Relaxed structures from a DFT study of Pt on Si's site next to S on Si's site in Si (Fd-3m)

They can include metastable forms, forms that only their symmetry keeps from distorting, and reference structures, such as a clean host or a free molecule. Many lattices were held, and may come from another functional. Learned potentials proposed many of the starting structures, and made any amorphous part.

A supercell with the defect (1 Pt, 1 S and 214 Si atoms), relaxed in HSE06:
216
Lattice="16.3327 0 0 0 0 16.3327 0 -16.3327 0" pbc="T T T"
Si 11.603 -15.702 0.643
Si 0.63 -4.729 0.643
Si 6.141 -15.661 0.678
Si 0.72 -15.613 0.709
Si 8.868 -12.953 0.676
Si 3.412 -12.92 0.684
Si 14.293 -12.921 0.677
Si 0.672 -10.191 0.678
Si 6.118 -10.214 0.681
Si 11.566 -10.201 0.676
Si 3.38 -7.465 0.676
Si 8.834 -7.499 0.676
Si 14.258 -7.449 0.681
Si 6.131 -4.766 0.676
Si 11.565 -4.767 0.677
Si 8.884 -2.075 0.681
Si 3.412 -2.039 0.677
S 14.429 -1.904 0.798
Si 4.78 -14.288 2.036
Si 10.238 -14.33 2.033
Si 15.666 -14.261 2.046
Si 2.044 -11.553 2.035
Si 7.494 -11.582 2.035
Si 12.929 -11.563 2.036
Si 4.751 -8.839 2.035
Si 10.202 -8.849 2.043
Si 15.634 -8.823 2.024
Si 2.003 -6.095 2.033
Si 7.484 -6.131 2.043
Si 4.77 -3.404 2.036
Si 2.072 -0.667 2.046
Si 7.51 -0.699 2.024
Si 12.864 -6.135 2.05
Si 10.198 -3.469 2.05
Si 15.686 -3.366 2.097
Si 12.966 -0.647 2.097
Si 8.855 -15.666 3.393
Si 3.424 -15.64 3.409
Si 14.336 -15.62 3.435
Si 0.693 -12.909 3.409
Si 6.133 -12.931 3.403
Si 11.575 -12.938 3.39
Si 3.402 -10.2 3.403
Si 8.846 -10.216 3.398
Si 14.287 -10.196 3.395
Si 0.667 -7.477 3.393
Si 6.117 -7.486 3.398
Si 11.561 -7.511 3.428
Si 3.395 -4.758 3.389
Si 8.822 -4.772 3.428
Si 14.24 -4.751 3.374
Si 11.581 -2.092 3.374
Si 0.713 -1.997 3.435
Si 6.137 -2.045 3.395
Si 15.646 -6.1 4.74
Si 10.233 -0.687 4.74
Si 2.052 -14.281 4.763
Si 7.496 -14.298 4.759
Si 12.928 -14.28 4.772
Si 4.767 -11.566 4.761
Si 10.208 -11.58 4.755
Si 15.652 -11.552 4.759
Si 7.481 -8.852 4.757
Si 12.923 -8.863 4.777
Si 2.035 -8.837 4.759
Si 4.753 -6.124 4.755
Si 10.195 -6.137 4.77
Si 2.053 -3.405 4.772
Si 7.47 -3.41 4.777
Si 12.93 -3.403 4.78
Si 4.78 -0.681 4.759
Si 15.667 -0.665 4.798
Si 6.134 -15.653 6.125
Si 11.573 -15.656 6.121
Si 0.7 -15.633 6.141
Si 3.409 -12.924 6.129
Si 8.85 -12.935 6.123
Si 14.298 -12.917 6.125
Si 0.679 -10.199 6.125
Si 6.125 -10.208 6.125
Si 11.567 -10.226 6.128
Si 3.397 -7.482 6.123
Si 8.838 -7.495 6.128
Si 14.286 -7.477 6.11
Si 0.677 -4.76 6.121
Si 6.107 -4.765 6.127
Si 11.559 -4.774 6.126
Si 3.416 -2.034 6.125
Si 8.856 -2.047 6.11
Si 14.294 -2.039 6.133
Si 4.77 -14.291 7.487
Si 10.211 -14.295 7.485
Si 15.658 -14.275 7.488
Si 2.041 -11.563 7.487
Si 7.487 -11.573 7.484
Si 12.929 -11.571 7.492
Si 10.202 -8.863 7.48
Si 4.76 -8.846 7.484
Si 15.649 -8.837 7.482
Si 2.038 -6.121 7.485
Si 7.47 -6.131 7.48
Si 12.928 -6.128 7.482
Si 4.762 -3.403 7.492
Si 10.205 -3.405 7.482
Si 15.656 -3.401 7.487
Si 2.058 -0.675 7.488
Si 7.496 -0.684 7.482
Si 12.931 -0.677 7.487
Si 8.852 -15.657 8.847
Si 14.296 -15.641 8.838
Si 6.128 -12.932 8.849
Si 11.572 -12.932 8.847
Si 3.401 -10.204 8.849
Si 0.676 -7.481 8.847
Si 11.563 -7.499 8.833
Si 3.401 -4.761 8.846
Si 8.833 -4.769 8.833
Si 14.289 -4.764 8.841
Si 0.692 -2.037 8.838
Si 11.568 -2.044 8.841
Si 3.413 -15.649 8.857
Si 0.684 -12.92 8.857
Si 8.844 -10.216 8.851
Si 14.289 -10.205 8.851
Si 6.116 -7.488 8.851
Si 6.128 -2.043 8.851
Si 2.046 -14.287 10.215
Si 7.49 -14.296 10.209
Si 12.935 -14.287 10.203
Si 4.764 -11.569 10.207
Si 10.209 -11.576 10.211
Si 15.651 -11.565 10.222
Si 7.48 -8.852 10.209
Si 2.037 -8.843 10.209
Si 12.925 -8.843 10.21
Si 4.756 -6.124 10.212
Si 10.191 -6.141 10.179
Si 15.648 -6.12 10.208
Si 2.046 -3.398 10.203
Si 7.489 -3.408 10.21
Si 12.927 -3.405 10.198
Si 4.768 -0.681 10.222
Si 10.213 -0.685 10.208
Si 15.662 -0.671 10.185
Si 11.548 -4.785 11.527
Si 14.305 -2.028 11.532
Si 0.679 -15.654 11.568
Si 6.139 -15.657 11.579
Si 11.579 -15.648 11.555
Si 3.407 -12.926 11.575
Si 8.85 -12.941 11.575
Si 14.291 -12.94 11.583
Si 0.675 -10.193 11.579
Si 6.121 -10.212 11.572
Si 11.566 -10.209 11.571
Si 3.392 -7.483 11.576
Si 8.841 -7.491 11.565
Si 14.278 -7.471 11.572
Si 0.685 -4.754 11.555
Si 6.124 -4.767 11.571
Si 8.861 -2.054 11.572
Si 3.393 -2.042 11.583
Si 4.77 -14.294 12.93
Si 10.218 -14.309 12.93
Si 2.038 -11.563 12.93
Si 7.487 -11.576 12.93
Si 12.931 -11.567 12.933
Si 4.757 -8.846 12.93
Si 10.207 -8.845 12.932
Si 15.639 -8.826 12.935
Si 2.024 -6.114 12.93
Si 7.488 -6.126 12.932
Si 12.906 -6.101 12.919
Si 4.766 -3.402 12.933
Si 10.231 -3.426 12.919
Si 15.625 -3.412 12.898
Si 7.507 -0.694 12.935
Si 12.921 -0.708 12.898
Si 15.655 -14.313 12.951
Si 2.02 -0.678 12.951
Si 14.123 -4.591 14.244
Si 11.741 -2.21 14.244
Si 3.407 -15.654 14.293
Si 8.912 -15.716 14.301
Si 14.259 -15.687 14.299
Si 0.678 -12.926 14.293
Si 6.141 -12.947 14.296
Si 11.568 -12.933 14.288
Si 3.386 -10.192 14.296
Si 8.844 -10.211 14.291
Si 14.283 -10.196 14.293
Si 6.122 -7.489 14.291
Si 11.553 -7.468 14.291
Si 0.617 -7.42 14.301
Si 3.4 -4.764 14.288
Si 8.864 -4.78 14.291
Si 0.646 -2.074 14.299
Si 6.137 -2.049 14.293
Si 2.06 -14.273 15.645
Si 7.524 -14.328 15.645
Si 12.937 -14.288 15.65
Si 4.765 -11.568 15.648
Si 15.651 -11.558 15.648
Si 2.005 -8.809 15.645
Si 12.919 -8.83 15.647
Si 15.517 -6.015 15.621
Si 2.045 -3.396 15.65
Si 7.503 -3.413 15.647
Si 10.318 -0.815 15.621
Si 4.775 -0.682 15.648
Si 10.211 -11.571 15.65
Si 7.475 -8.858 15.655
Si 4.761 -6.122 15.65
Si 10.201 -6.131 15.684
Si 15.702 -0.631 15.684
Pt 12.982 -3.351 15.82
